Calculated properties

Q: What does r2SCAN+rVV10 give for Be-doped rock-salt MgO (2 Be replacing Mg in 16 formula units) (single stress-free SQS cell, Cm) (remark: not checked against measurements)?
A: The avg. bond distance for Be is 1.627 Å, the shortest Be bond length is 1.595 Å, the effective coordination number (ECoN) of Be is 3, the maximum deviation of beryllium from its ideal crystallographic position is 0.78 Å, the avg. bond distance for Mg is 2.083 Å and the shortest Mg bond length is 1.988 Å.

Task: estimate the r2SCAN+rVV10 result for rock-salt MgO with 4 Be for Mg in 16 formula units (one quasi-random cell, (001) film clamped to the lattice of NbN, space group P1) (remark: not checked against measurements; the rock-salt cell is far from its ideal form).
Answer: avg. bond distance for Be 1.645 Å, shortest Be bond length 1.564 Å, effective coordination number (ECoN) of Be 3.4, maximum deviation of beryllium from its ideal crystallographic position 1.09 Å, avg. bond distance for Mg 2.057 Å and shortest Mg bond length 1.920 Å